## TiCu4Al3 in I4/mmm, #139
DFT (PBEsol) results
a-axis lattice constant: 4.022 angstrom
unit cell dimension c: 13.00 angstrom
ρ: 6.049 g cm⁻³
⟨d_NN⟩: 2.539 angstrom

## Cu2CdPbS2Te2 in Fmm2, #42, at 2 gigapascals
DFT (r2SCAN) results
a-axis lattice constant: 8.284 angstrom
unit cell dimension b: 8.359 angstrom
unit cell dimension c: 11.78 angstrom
ρ: 6.239 g cm⁻³
⟨d_NN⟩: 2.434 angstrom

## Mg2SiO4 in Cmc21, #36, -1.2% isotropic strain within the (001) plane
DFT (r2SCAN) results
a-axis lattice constant: 2.731 angstrom
unit cell dimension b: 9.264 angstrom
unit cell dimension c: 9.429 angstrom
ρ: 3.917 g cm⁻³
⟨d_NN⟩: 1.841 angstrom
shortest Mg–X distance (X in the first shell): 1.988 angstrom
measured: unstrained Mg2SiO4 (forsterite, Pnma): density = 3.22 g/cm³ (specific gravity)

## V7Ge in Pm-3, #200
DFT (r2SCAN) results
a-axis lattice constant: 4.740 angstrom
ρ: 6.691 g cm⁻³
⟨d_NN⟩: 2.398 angstrom